DFT results

Compound, System, Theory, Remark, Hirshfeld magnetic moment of Pd [Bohr magnetons], Total magnetic moment [Bohr magnetons]
Pd adatom on free-standing 1L 1H-MoS2 with one top-face S atom exchanged for O, at the transition state for passing through, r²SCAN+rVV10, the spin state depends on the k-mesh; the top is a crossing of two electronic states, 0.15, 0
one Pd atom on freestanding graphene with a single C vacancy surrounded by 3 substitutional N atoms in place of its rim atoms, at the transition state for passing through, r²SCAN+rVV10, the spin state depends on the k-mesh, 0.13, 1